DFT results

1. Al (Fm$\bar{3}$m), shear plane (111), shear direction [11$\bar{2}$], constant isotropic confining pressure 4 GPa, all other stresses relaxed, stress and strain zeroed after pressurization: r2SCAN meta-GGA lowest phonon frequency (over a small supercell's wavevectors without the translations, negative if imaginary, at 10.5% shear strain) 2.89 THz, lowest phonon frequency (over a small supercell's wavevectors without the translations, negative if imaginary, at 14% shear strain) 1.53 THz
2. W (Im$\bar{3}$m), (001)[100] shear loading, all other σ$_{ij}$ = 0: r2SCAN meta-GGA lowest phonon frequency (over a small supercell's wavevectors without the translations, negative if imaginary, at 23.7% shear strain) 2.12 THz
3. WSi$_2$ (I4/mmm), C11b structure, uniaxial tension along [101], all other stress components relaxed: r2SCAN meta-GGA lowest phonon frequency (over a small supercell's wavevectors without the translations, negative if imaginary, at 7.5% tensile strain) 2.83 THz, lowest phonon frequency (over a small supercell's wavevectors without the translations, negative if imaginary, at 10% tensile strain) 1.60 THz
4. TaN (P-6m2), WC-type structure, under a constant hydrostatic pressure of 4 GPa, in tension along [0001], other stresses relaxed, stress and strain counted from the hydrostatic state: r2SCAN meta-GGA lowest phonon frequency (over a small supercell's wavevectors without the translations, negative if imaginary, at 10% tensile strain) 2.69 THz, lowest phonon frequency (over a small supercell's wavevectors without the translations, negative if imaginary, at 15% tensile strain) 2.36 THz